At the r2SCAN+rVV10 level, the reaction O-H* + O-Sb(OEt)2* → (O)2Sb(OEt)* + EtOH (later ligand exchange; following O-H* + Sb(OEt)3 → O-Sb(OEt)2* + EtOH; the grafted Sb is bonded to one O of the surface) on a-SiO2 surface, OH coverage 4.1 nm⁻² (1.45 nm² cell) (remark: one patch of a glass that a learned potential made) shows a ΔZPE‡ of -0.07 eV and a zero-point energy correction to the reaction energy to the separated products of -0.04 eV.
At the r2SCAN+rVV10 level, the etch step (*Si)2(*SiH)Si• + PF5(g) → (*Si)2(*SiH)SiF + PF4(g) (the dangling bond taking F from PF5) on dimerized Si(100)-(2×1) with one terminal Si-H bond per dimer atom (1.18 nm² cell) (remark: other bonds change too) shows a zero-point contribution to the activation barrier measured from the adsorbed reactant of -0.05 eV, a zero-point vibrational energy (ZPVE) contribution to the transition state energy relative to isolated reactants of -0.06 eV and a ΔZPE of reaction (isolated reactants to isolated products) of -0.06 eV.
At the r2SCAN+rVV10 level, the reaction N-SiH2(NEt2)* + NH3 + NH3 → N-SiH2(NH2)* + HNEt2 + NH3 (co-reactant's ligand exchange; following N-H* + SiH2(NEt2)2 → N-SiH2(NEt2)* + HNEt2; the grafted Si is bonded to one NH of the surface) on β-Si3N4(0001) with respective NH2 and NH surface densities of 6.0 and 6.0 nm⁻² (1.50 nm² cell) shows a zero-point vibrational energy (ZPVE) correction to the barrier from the adsorbed state of -0.01 eV, a ZPE contribution to the barrier height measured from the separated reactants of 0.10 eV, a zero-point correction to the co-adsorption energy of both molecules before reaction of 0.11 eV and a ΔZPE (separated reactants → separated products) of 0.05 eV.